| Formula | Space group | System | Theory | Remark | Result |
|---|---|---|---|---|---|
| monoclinic zirconium dioxide | #14 | Al(Zr)-Va(O) complex | PBE0 | at or just beyond a band edge in HSE06 | (−1/−2) defect level above the top of the valence band 5.65 eV; (−1/−2) defect level below the bottom of the conduction band 0.32 eV |
| Co₀.₇₃₃Fe₀.₂₆₇Al | #221 | random solid solution | r2SCAN meta-GGA | - | atomic volume 11.3 Å³ per atom |
| Pa3Rh3Sb4 | I-43d | Sb vacancy, in the growth that favours it most | r2SCAN with HSE06 band edges | - | formation energy E_f of the defect with charge +3 for a Fermi level at the top of the valence band 1.76 eV; formation energy E_f of the defect with charge +2 for a Fermi level at the top of the valence band 1.54 eV; formation energy E_f of the defect with charge +1 for a Fermi level at the top of the valence band 1.93 eV |
| Bi₂AsS₂ | #12 | N(S) center, 4i Wyckoff site with reduced coordinates (0.47, 0, 0.76) | r2SCAN+rVV10 with HSE06 band edges | - | (0/−1) defect level above the top of the valence band 0.00 eV; (0/−1) defect level below the bottom of the conduction band 0.67 eV |
| Nb₂AlC MAX phase | - | Va(Nb)× center, at the Nb-rich extreme | r2SCAN meta-GGA | - | formation energy before geometry optimization 4.40 eV; change in total magnetic moment 0.0 Bohr magnetons |
| Hg₂ZnTe₃ | #9 | Hᵢ center, optimal growth conditions for forming the defect | r2SCAN+rVV10 with HSE06 band edges | - | formation energy E_f of the defect with charge +1 for a Fermi level at the top of the valence band 1.10 eV; formation energy E_f of the defect with charge 0 for a Fermi level at the top of the valence band 1.76 eV; formation energy E_f of the defect with charge -1 for a Fermi level at the top of the valence band 2.92 eV |
| AgIn₂SbTe₂ | #36 | Va(Ag) center | DD-RSH-CAM | - | (0/−1) defect level above the top of the valence band 0.07 eV; (0/−1) defect level below the bottom of the conduction band 0.48 eV |
| Gd₂Au₅Al₁₀Si₂ | #139 | (105) facet, Gd termination above Al | r2SCAN meta-GGA | - | perpendicular relaxation of the outermost gadolinium atoms away from the slab's central plane -0.43 Å |
| Sc₆CoSb₂ | #189 | (101̄0) facet, Sc termination above Sb | r2SCAN meta-GGA | - | specific surface energy 1.06 J m⁻² |
| alpha-gallium(III) nitride | - | Li(Ga)-P(N) complex | HSE06 hybrid DFT | Li_Ga–P_N(+4) can rearrange into a lower defect; Li_Ga–P_N(+4) has rearranged away from the named sites; Li_Ga–P_N can rearrange into a lower defect | E_bind for (Li(Ga)–P(N))•••• formed from Li(Ga)• + P(N)• + 2 h⁺ (energy cost of separating the pair) 4.45 eV |
| As₂Se₂S | #12 | Co(As) center, 4i Wyckoff site with reduced coordinates (0.29, 0, 0.87) | r2SCAN+rVV10 with HSE06 band edges | further charges may be stable | number of unpaired electrons in the 0 charge state 0.00; number of unpaired electrons in the -1 charge state 3; number of unpaired electrons in the -3 charge state 3; number of unpaired electrons in the -4 charge state 0.00 |
| GaAlTeO₆ | #102 | (110) facet, 3 O termination above Ga₂Al₂Te₂O₆, from the bulk band edges | r2SCAN meta-GGA | - | ionization potential 8.35 eV |
| BiSiTe₃ | #162 | - | r2SCAN+rVV10 | - | dNN(Si–Si) 2.31 Å; nearest-neighbour bond length d(Si–Te) 2.52 Å; nearest-neighbour bond length d(Bi–Te) 3.16 Å |
| CaZrV₂O₈ | #119 | Va(O) center, 8i Wyckoff site with reduced coordinates (0.32, 0, 0.06) | r2SCAN with HSE06 band edges | further charges may be stable | free-to-bound emission linewidth at 300 K (hole capture in charge state +1) 0.67 eV |
| Na2Se3 | Pnma | self-trapped electron | r2SCAN meta-GGA | - | self-trapping energy 0.23 eV |
| Ba₄B₂ON₄ | #64 | Eu(Ba) center, 8f (0, 0.19, 0.31) | r2SCAN with HSE06 band edges | further charges may be stable | zero-phonon line energy E_ZPL for capture of an electron by the defect with charge +1 2.19 eV; reorganisation energy λ for electron capture by a centre of charge +1 0.79 eV; average phonon energy ⟨ħω⟩ for electron trapping at a defect of charge +1 45 meV; lower limit of the Huang-Rhys parameter for electron capture at q = +1 17.8; classical NMP barrier (e⁻ capture, initial charge state +1) 0.61 eV; free-to-bound emission peak (radiative electron capture, initial q = +1) 1.39 eV |